Calculated properties

Hf0.5Zr0.5O2 in the tetragonal P42/nmc phase with 6.25% carbon substitution on the cation sublattice, stress-free, one quasi-random Hf15Zr15C2O64 cell by r2SCAN+rVV10 (remark: the tetragonal cell is distorted, and is tetragonal only on average) => average AIM (Bader) charge of C 2.36 e, average AIM (Bader) charge of Hf 2.73 e, average AIM (Bader) charge of Zr 2.70 e, average AIM (Bader) charge of O -1.35 e
tetragonal (P42/nmc) HfO2 with C on 3.12% of the cation sites, stress-free, one quasi-random Hf31CO64 cell by r2SCAN+rVV10 (remark: the tetragonal cell is distorted, and is tetragonal only on average) => average AIM (Bader) charge of C 2.36 e, average AIM (Bader) charge of Hf 2.73 e, average AIM (Bader) charge of O -1.36 e